First-principles data

crystal; system; method; remark; O K-edge onset energy relative to that of the same atom in the defect-free cell [eV]; O K-edge absorption centroid shift relative to the same atom without the defect [eV]
InGaZnO4 (amorphous); "O atom (neighbours Zn at 1.86 Å (which has 3 O), In at 2.04 Å (5 O), In at 2.10 Å (5 O); 3.3 Å from the defect) at an O vacancy (charge +2; the missing O was bonded to 2 In and 1 Ga; nearest metals In at 2.3 Å, Ga at 2.9 Å, In at 3.0 Å, Ga at 3.7 Å and Ga at 3.8 Å)"; LAK with a full core hole on r2SCAN geometries; "such values missed their lab check; a learned potential made the glass"; 0.01; -0.08